Computed values

Formula  Space group  System  Functional  Result
K₂Ta₃Se₉  Cm  no spin  r2SCAN  cell volume per atom 28.8 Å³/atom
Na₂MnH₂O  P2₁/c  -  r2SCAN  site magnetic moment (max.) 3.58 Bohr magnetons; magnetisation μ0M 0.00 T; lowest energy among non-FM spin configurations, referenced to FM -208 meV per magnetic atom
YCuZnAs₂  P3m1  -  r2SCAN  net spin moment 0.00 μ_B/atom
Hf₇B₄N₅  R-3m  -  PBE  density 12.73 g cm⁻³; energy relative to the most stable decomposition products 14 meV per atom; cohesive energy 7.42 eV/atom; DOS at the Fermi level 0.23 per eV per atom
CrZnSbTe  P3m1  -  r2SCAN  cell volume per atom 25.1 Å³/atom
MgCoSi  Pnma  -  r2SCAN  cell volume per atom 13.7 Å³/atom
Y₂Rh₃Sn₅  Cmc2₁  -  r2SCAN  formation enthalpy -0.76 eV/atom
Na₃Fe₅Mo₂O₁₀  P-1  -  r2SCAN+U  net spin moment 0.00 μ_B/atom